First-principles data

HSE06-D3(BJ)//r2SCAN+rVV10 run on Si(100)-(2×1), with one F on each dimer atom, etch step F2(g) → F (on a further Si) + F (on the site's neighbour Si and the site's own Si), with the surface's Si-Si (the named bond) parted (the first reaction of F2 near the Si-Si back bond of (*Si)2(*SiF)SiF; biaxially strained by -2%), 1.14 nm² cell (remark: r2SCAN+rVV10 missed its lab check on barriers; another bond may react more easily; its electronic state is in doubt) finished: activation energy E_a with respect to the adsorbed reactant state = 0.03 eV, ΔE‡ measured from the separated reactants = 0.04 eV, reverse barrier = 5.46 eV, overall forward barrier (maximum energy rise between any two states in reaction order) = 0.04 eV